Calculated properties

amorphous SiO2 with 4.1 OH per nm², band of the O-H stretch of hydrogen-bonded OH bonded to Si (one mode per cell) at the reacting site before the step O-H* + O-Ru(C5H5)* → (O)2Ru* + CpH (earlier: RuCp2 binds at O-H and loses Cp as CpH), 1.5 nm² cell by r2SCAN+rVV10 (remark: one small patch, and a learned potential made the glass) => average bond length for the stretching mode 0.974 Å, Cartesian IFC between the bonded atoms in the bond direction 43.2 eV/Å², H···O H-bond distance 1.78 Å
abstraction Sn(CH3)4(g) + CH3(g) → Sn(CH2)(CH3)3(g) + CH4(g) by PBE0-D3(BJ)//ωB97X-D3(BJ) => 298 K reaction enthalpy -9.9 kJ/mol
dissociation step RuH2(PF3)4(a) → RuH2(PF3)3(a) + PF3(a) on the Al-terminated RuAl(100) slab with extra Al preadsorbed at an areal density of 14.9 nm⁻², cell cross-section 1.61 nm^2 by harmonic transition-state theory on RPBE//rev-vdW-DF2 (remark: the layer is metastable; may be too fast, as any rise to the separated fragments isn't counted) => log10 of the reactive sticking probability at 300 °C -13.9
amorphous As2Se3, reaction As-As + HCl → As-Cl + H-As of one molecule with one As-As bond, at one 2.53 Å bond picked for a low product, with the attacked As bonded to 2 Se and 1 As, and the leaving As to 1 Se and 2 As at angles of 85° and 95° to the bond by r2SCAN on r2SCAN+rVV10 geometries (remark: barely checked against measurements; a learned potential made the glass; probably about 0.2 eV too low, to judge by coupled cluster on molecules) => TS energy (relative to the isolated molecule and bare glass) 1.71 eV, transition-state energy above the molecule's lowest state beside the bond 1.40 eV
In-Zn-O in the amorphous phase (In:Zn at. ratio 1:2), Zn atom (bonded to 4 O at 1.92 to 2.05 Å) (the lower in coupling of 2 such), non-defective cell, melt-quench realization 5 by r2SCAN (remark: such values missed their lab check; a learned potential made the glass) => C_Q(⁶⁷Zn) -24.0 MHz, η (EFG) 0.29
bilayer of WSiGeN4 (N-Si-N-W-N-Ge-N from the bottom) on WSi2N4 sliding from AbBcBbA BaAcAaB to AbBcBbA CbBaBbC stacking, site order bottom to top, uppercase = anion, coherently strained layers by r2SCAN+rVV10 (remark: not checked against measurements) => interlayer binding energy (in AbBcBbA BaAcAaB stacking) 30.23 meV/Å², sliding barrier (out of AbBcBbA BaAcAaB stacking) 45.44 meV per unit cell, sliding barrier per area (out of AbBcBbA BaAcAaB stacking) 6.159 meV/Å², sliding barrier (out of AbBcBbA CbBaBbC stacking) 0.59 meV per unit cell, peak interlayer shear stress (out of AbBcBbA BaAcAaB stacking) 1289 MPa
monoclinic hafnium dioxide (P21/c), tungsten replacing hafnium adjacent to the oxygen vacancy, 4-fold Hf-coordinated O site, mean distance 2.20 Å, total magnetic moment 2 μB for q = +2 and 1 μB for q = +1, metastable configuration for q = +2 by HSE06 (remark: such energies were too low in their lab check) => E_em^vert (e⁻ capture, initial q = +2) 1.54 eV, vertical optical ionization energy, electron to the conduction band, initial charge state +1 3.71 eV
Ni2Al3 (P-3m1), La migration by the vacancy mechanism, on Al's site, paired with a vacancy of Al by PBEsol on r2SCAN geometries (remark: not checked against measurements; activation energies built on it missed their lab check) => migration barrier within the (001) plane 2.74 eV, upper limit on the migration energy for diffusion in all three dimensions 3.46 eV, E_saddle,max (solute hops) − E_min (solute–vacancy pair) 2.74 eV
4H-SiC(1-100)/SiO2 interface structure, Si atom (bonded to 2 O at 1.64 to 1.66 Å, 1 C at 1.87 Å and 1 Si at 2.51 Å; 1.5 Å from the defect's centre; 0.4 Å into the amorphous SiO2 from the interface) at an O vacancy (charge 0; 0.3 Å into the amorphous SiO2 from the interface) in a stack by PBEsol ΔSCF on HSE06 geometries (remark: atoms' shifts narrowly missed their lab check; one small model of the interface; the frozen core made Si's shifts 12% too large in test molecules) => defect-induced shift in the Si 2p binding energy of the same atom -0.69 eV, Si 2p core-level shift in the initial-state approximation, with respect to the same atom in the absence of the defect -0.07 eV, ΔE_B^final(Si 2p), screening term only, vs. the same atom without the defect -0.62 eV
amorphous oxide with a metal composition of In:Ga:Zn = 2:1:2, O atom (bonded to 1 In, 1 Ga and 1 Zn at 1.80 to 2.10 Å), non-defective cell, melt-quench realization 5 by HSE06 on r2SCAN geometries (remark: such values missed their lab check; a learned potential made the glass; the sign means little, as η is near 1) => ¹⁷O NMR quadrupolar coupling parameter C_Q -3.60 MHz
reaction Hf(N(CH3)2)3(NH2)(Cp)* → Hf(N(CH3)2)3Cp(NH)* + H* on Hf/N-terminated HfN(100) by optB88-vdW//rev-vdW-DF2 (remark: this method puts whole depositions too far uphill) => surface reaction energy ΔE, each adsorbate in its own cell -0.93 eV
beta-gallia (C2/m), calcium replacing gallium adjacent to indium replacing gallium, charge +1, spin 1, on the Ga site with 6 O at a mean 2.00 Å and the Ga site with 6 O at a mean 2.00 Å, about C1 symmetry, nucleus: O with 2 Ga at 1.90 to 2.07 Å and 1 Ca at 2.31 Å, 3.67 Å from the atom with the most spin by HSE06 => smallest-magnitude principal value of the ¹⁷O hyperfine tensor 34.7 MHz, intermediate-magnitude principal value of the ¹⁷O hyperfine tensor 36.1 MHz, principal component of A(¹⁷O) with the largest absolute value -153 MHz, core contribution to the ¹⁷O Fermi contact term 53.2 MHz
reaction Ru(CH2CHCHCH2)(PhEt)* + O* → Ru(CH2CHCHCH2)* + cyclo[C(CH2CH3)CH(O)CHCHCHCH]* on Ru(10-15) precovered with 5.9 O per nm², 1.69 nm² cell, PhEt: ethylbenzene by rev-vdW-DF2 (remark: this method missed its lab check on clean surfaces' barriers; the layer rearranges into a higher form than its reference, and a lower one may exist; the search may have missed a lower arrangement of the layer; the clean surface's value is doubtful; only an estimate, as no saddle converged; the clean surface's cell may differ in width; it binds differently on the clean surface) => difference in gas-referenced transition-state energy between the covered and clean surfaces (covered − clean) 0.67 eV
thermal ALD of cobalt films on Co(0001) from CoH(PF3)4, with HCOOH as the second reactant, doses: 10 Pa for 2 s then 100 Pa for 10 s, with 5 s purges by a mean-field microkinetic model on rev-vdW-DF2 (worse than guessing on published processes) (remark: this model missed its lab check; may miss an oxide, with no Hubbard U; no growth of Co, with solid C favoured; that may be false, as this functional puts deposition too far uphill) => net growth per cycle (GPC) of Co at 100 °C 0.00 atoms/nm²
the aqueous cleavage of the Si-N bond of Si(OH)3-NHSi(NH2)3 (a cluster model of silicon nitride) by HF, 3 further explicit waters, etchant at 1 mol/L, associative path by LC-ωPBE-D3(BJ)/SMD//B3LYP-D4 (remark: this method missed its lab check) => ΔG of the reactant complex vs. separated reactants (25 °C) -17.4 kJ/mol, Gibbs free energy change at 25 °C from the separated reactants to transition state 1 (Si-F bond-forming step) 35.4 kJ/mol, ΔG(separated reactants → intermediate adduct) at 25 °C -12.6 kJ/mol, ΔG of TS2 vs. separated reactants (Si–N cleavage, 25 °C) -3.6 kJ/mol, Gibbs free energy of the product complex relative to the separated reactants at 25 °C -33.0 kJ/mol
Al3Ru2 (I4/mmm), vacancy-mediated migration of osmium, occupying the Al lattice site, associated with a missing Al atom by r2SCAN => net Bader charge of the Os atom in the transition state -1.23 e, transition-state osmium magnetic moment 0.49 μ_B, relaxation volume at the saddle point -4.0 Å3, d_min(Os-Ru) at the TS 2.52 Å, d_min(Os-Al) at the TS 2.56 Å